GGA-PBEsol predicts that GaAl4P5 (I-4m2) has a formation energy of -0.54 eV/atom.
r²SCAN predicts that Cd2Zn5STe6 (R3m, No. 160) has a formation energy of -0.56 eV/atom.